First-principles data

| Crystal | Space group | Method | Result |
|---|---|---|---|
| CdAs2S4 | R-3m | rSCAN | mean electron mass 0.24 m_e |
| ZrFe₂PbO₆ | R32 | r2SCAN meta-GGA | net moment 1.00 μB/atom |